First-principles data

PBEsol ΔSCF on r2SCAN+rVV10 geometries predicts that a surface Hf atom (bonded to 6 O, and to F of the adsorbate; 1.4 Å below the adsorbate-free surface's top heavy atom) beside intact adsorbed XeF2 on bare, unpassivated (-111) surface of the monoclinic polymorph of HfO₂ (adsorbate coverage of 0.76 per nm²) (remark: its lab check passed, but had no case like this; at best metastable, as a reacted form is lower; less sure for a transition metal in a compound) has a ΔE_B(Hf 4f7/2) relative to the substrate line of 0.17 eV.